DFT results

Within r2SCAN, Hf3Ag (P4/mmm) (remark: doubtful) is found to have a mean Fermi velocity of 2.612 10⁵ m/s.
Within WC, ZrAu2Ga (Fm-3m) (remark: doubtful) is found to have a mean Fermi velocity of 7.277 10⁵ m/s.
Within r2SCAN, HfZrMo2 (Fm-3m) (on the lattice of HfTaMo2) is found to have a mean Fermi velocity of 4.742 10⁵ m/s, a Drude plasma energy (mean over directions) of 8.720 eV and a resistivity times mean free path, ρλ (mean over directions) of 3.870 10⁻¹⁶ Ω m².
PtZn2 (P-3m1) was studied in r2SCAN (remark: doubtful), where its mean Fermi velocity equals 8.322 10⁵ m/s.
Within LDA+SOC, YRhC2 (Amm2) (-1% [010] uniaxial strain) (remark: doubtful) is found to have a mean Fermi velocity of 3.492 10⁵ m/s.
BaSrAgZn (R3m) was studied in HSE12+SOC (remark: doubtful), where its mean Fermi velocity equals 5.121 10⁵ m/s.
lutetium monosilicide (LuSi) (Cmcm) was studied in HISS (remark: doubtful), where its mean Fermi velocity equals 6.508 10⁵ m/s.
WAl2Cu (P4/mmm) (on the lattice of WPt2Cu) was studied in HSE06 (remark: doubtful), where its mean Fermi velocity equals 7.491 10⁵ m/s.